{"compound": "VGe₂", "space_group": "P6₂22", "method": "HSE06 hybrid DFT", "N(E) within ~0.2 eV of E_F [states/eV per atom]": 0.441}
{"compound": "Sc₃SiN", "system": "(100) surface slab, thickness ≈ 9 Å, indices referred to the ordered cell, Ga substituted for the outermost Sc", "method": "HSE03+SOC", "N(E) within ~0.2 eV of E_F [states/eV per atom]": 0.440}
{"compound": "(101)-oriented Ta₄FePt surface", "space_group": "P4/mcc", "system": "film 7.9 angstroms in thickness", "method": "DFT (PBEsol)", "N(E) within ~0.2 eV of E_F [states/eV per atom]": 1.050}
{"compound": "MgIr2In", "space_group": "Fm-3m", "system": "(110) surface, 11.1 Å film", "method": "optB88-vdW", "remark": "doubtful", "N(E) within ~0.2 eV of E_F [states/eV per atom]": 0.493}
{"compound": "(100)-oriented Ni₂CuAl surface", "space_group": "I4/mmm", "system": "film 3.7 angstroms in thickness", "method": "mBEEF", "N(E) within ~0.2 eV of E_F [states/eV per atom]": 0.559}
{"compound": "LaCrAs₂", "space_group": "R3̄m", "method": "DFT (PBEsol)", "N(E) within ~0.2 eV of E_F [states/eV per atom]": 0.230, "average Fermi velocity [10⁵ m/s]": 4.922, "spin polarisation near the Fermi level [%]": -1.77, "isotropic shear modulus μ (Hill approximation) [GPa]": 46.67, "aggregate Young's modulus Y (VRH) [GPa]": 119.0, "elastic stiffness c11 [GPa]": 160.8}
{"compound": "(112̄0)-oriented Ta₂MoN₃ surface", "space_group": "P6̄m2", "system": "film 5.8 angstroms in thickness", "method": "DFT (PBEsol)", "N(E) within ~0.2 eV of E_F [states/eV per atom]": 0.605}
{"compound": "SrMg₂Ag", "system": "(001) surface slab, ≈13-Å-thick layer", "method": "MS-PBEl", "remark": "doubtful", "N(E) within ~0.2 eV of E_F [states/eV per atom]": 0.557}
{"compound": "Ta₃Mo", "space_group": "I4/mmm", "method": "DFT-LDA", "N(E) within ~0.2 eV of E_F [states/eV per atom]": 1.043}
{"compound": "(101̄1)-oriented ScVO₃ surface", "space_group": "R3̄", "system": "film 8.5 angstroms in thickness", "method": "DFT-LDA", "N(E) within ~0.2 eV of E_F [states/eV per atom]": 0.513, "spin polarisation near the Fermi level [%]": 99.60, "largest atomic spin magnetic moment [μB]": 1.814}
{"compound": "(101)-oriented Hf₄NiSi surface", "space_group": "P4/mcc", "system": "film 8.0 angstroms in thickness", "method": "rMS-RPBEl", "N(E) within ~0.2 eV of E_F [states/eV per atom]": 0.939}
{"compound": "(001)-oriented NaNdO₂ surface", "space_group": "I4₁/amd", "system": "film 5.3 angstroms in thickness", "method": "DFT (PBEsol)", "N(E) within ~0.2 eV of E_F [states/eV per atom]": 2.616, "spin polarisation near the Fermi level [%]": 100, "largest atomic spin magnetic moment [μB]": 2.855}